compound, symmetry, case, method, vacuum work function [eV]
Ti2RuNiGe2(110), Pmn21, 9.7 Å thick, optPBE-vdW, 4.4
BaZnBiSb, I4/mmm, "(100) surface, 11.3 Å film", HISS, 3.9
Mn2Ag2AlS6(010), C2/m, 10.1 Å thick, DFT-LDA, 5.5
ZrNiSi, Imm2, "(100) surface, 5.9 Å film", DFT-LDA, 4.4